Calculated properties

Task: estimate the r2SCAN+SOC result for Ti<sub>3</sub>RhPt<sub>2</sub> in P4/mmm (remark: doubtful: it includes the strain energy of another functional's geometry).
Answer: energy of formation -0.9 eV per atom

Task: estimate the r²SCAN result for ZnCd3Sn4As6Sb2 in P1.
Answer: energy of formation -0.2 eV per atom

Task: estimate the r2SCAN-L result for Nb<sub>5</sub>SiAs<sub>2</sub> in I4/mcm (remark: doubtful: it includes the strain energy of another functional's geometry).
Answer: energy of formation -0.6 eV per atom

Q: What does PBEsol give for VMn<sub>2</sub>Al<sub>5</sub> in I4/mmm?
A: The energy of formation is -0.2 eV per atom.

Q: What does rev-vdW-DF2 give for Hf2Ta2S3Se5 in Pm?
A: The energy of formation is -1.2 eV per atom.

Task: estimate the HSE06 result for Sc<sub>4</sub>Pt<sub>2</sub>CuZn in R-3m (remark: doubtful: it includes the strain energy of another functional's geometry).
Answer: energy of formation -0.9 eV per atom

Q: What does HSE06 give for CaYPt<sub>2</sub> in Amm2 (remark: doubtful: it includes the strain energy of another functional's geometry)?
A: The energy of formation is -1.2 eV per atom.

Q: What does r2SCAN+rVV10 give for SnGe<sub>3</sub>Te<sub>4</sub> in Amm2?
A: The energy of formation is 0.0 eV per atom.

Q: What does r2SCAN+SOC give for HfTi<sub>4</sub>C<sub>5</sub> in C2/m (remark: doubtful: it includes the strain energy of another functional's geometry)?
A: The energy of formation is -1.0 eV per atom.

Q: What does PBEsol give for LiBSe<sub>2</sub> in I-42d?
A: The energy of formation is -0.6 eV per atom.

Task: estimate the PET-OMAD-S (machine-learned potential) result for Ti<sub>2</sub>Mo in I4/mmm.
Answer: energy of formation -0.1 eV per atom

Q: What does PBEsol+D3 give for RbMgAuTe<sub>2</sub> in Cmme (remark: doubtful: it includes the strain energy of another functional's geometry)?
A: The energy of formation is -0.7 eV per atom.

Q: What does rev-vdW-DF2 give for Zr<sub>3</sub>SSe<sub>3</sub>Te<sub>2</sub> in Cm?
A: The energy of formation is -1.3 eV per atom.

Q: What does r²SCAN give for V<sub>3</sub>MnRe<sub>2</sub>Co<sub>3</sub>Pt<sub>3</sub> in P-1 (remark: doubtful)?
A: The energy of formation is -0.3 eV per atom.

Q: What does WC give for Hf<sub>5</sub>Zn<sub>3</sub> in P4/mmm (remark: doubtful: it includes the strain energy of another functional's geometry)?
A: The energy of formation is -0.2 eV per atom.

Task: estimate the PBEsol result for chalcopyrite GaAlAs<sub>2</sub>.
Answer: energy of formation -0.4 eV per atom